monoclinic ZrO₂ [P2₁/c], Cl on the O site paired with H in an interstitial position (Cl(O)–Hᵢ), charge -1, spin 1/2, on the O site with 3 Zr at a mean 2.09 Å, about C1 symmetry, nucleus: Cl with 1 H at 2.42 Å, 4 Zr at 2.44 to 2.85 Å and 3 O at 2.55 to 2.77 Å, part of the defect, 2.47 Å from the atom with the most spin; HSE (remark: the isotropic part lacks core polarization; in a test radical the isotropic part was over 25% off the all-electron value); smallest-magnitude principal component of A(³⁵Cl): -3.16 MHz; intermediate-magnitude principal value of the ³⁵Cl hyperfine tensor: -3.95 MHz; chlorine-35 hyperfine interaction principal value of greatest magnitude: -5.53 MHz